Simulation summary

r2SCAN meta-GGA run on ZnRhMg [Amm2, orthorhombic] finished: N(EF) = 0.24 per eV per atom